At the r²SCAN level, LaAu4GaAl8 (I4/mmm) shows a mean interband ε2 from 800 to 2500 nm of 32.